{"formula": "vitreous InGaZnO4", "case": "reaction In-O + HCl → In-Cl + H-O of one molecule with one In-O bond, lowest identified by screening such bonds", "xc": "rev-vdW-DF2 on r2SCAN+rVV10 geometries", "remark": "the same calculation in r2SCAN+rVV10 missed its lab check on reaction energies; a learned potential made the glass; the search is unsure in glasses with a metal; includes a lasting rearrangement of the glass", "Δ_rE relative to the infinitely separated molecule and glass, negative if exoergic [eV]": -0.15}